First-principles data

adsorbed CH3F on Rh(111) by r2SCAN+rVV10//rev-vdW-DF2 (remark: the same calculation in rev-vdW-DF2 missed its lab check on binding energies; the slab's lower magnetic state isn't used) → Gibbs free energy change on adsorption (harmonic) at 200 °C and 10 Pa 0.63 eV, Gibbs free energy change on adsorption (harmonic) at 300 °C and 10 Pa 0.83 eV, Gibbs free energy change on adsorption (harmonic) at 400 °C and 10 Pa 1.02 eV
RuCl2(CO)3 adsorbed on the Al-terminated RuAl(100) surface by optB88-vdW//rev-vdW-DF2 (remark: the same calculation in rev-vdW-DF2 missed its lab check on binding energies; some starts fell apart, so it may be short-lived) → Gibbs free energy change on adsorption (harmonic) at 200 °C and 10 Pa -3.21 eV, Gibbs free energy change on adsorption (harmonic) at 300 °C and 10 Pa -2.93 eV, Gibbs free energy change on adsorption (harmonic) at 400 °C and 10 Pa -2.65 eV
Co(CO)3(NO) on the mixed cobalt/silicon-terminated CoSi (100) surface by r2SCAN+rVV10//rev-vdW-DF2 (remark: the same calculation in rev-vdW-DF2 missed its lab check on binding energies; a pose with a barely broken bond is lower; some starts fell apart, so it may be short-lived; the slab's lower magnetic state isn't used) → Gibbs free energy change on adsorption (harmonic) at 200 °C and 10 Pa -0.86 eV, Gibbs free energy change on adsorption (harmonic) at 300 °C and 10 Pa -0.56 eV, Gibbs free energy change on adsorption (harmonic) at 400 °C and 10 Pa -0.26 eV
adsorbed CH3OH on Mo(111) by rev-vdW-DF2 (remark: this method missed its lab check on binding energies) → Gibbs free energy change on adsorption (harmonic) at 200 °C and 10 Pa 0.25 eV, Gibbs free energy change on adsorption (harmonic) at 300 °C and 10 Pa 0.48 eV, Gibbs free energy change on adsorption (harmonic) at 400 °C and 10 Pa 0.71 eV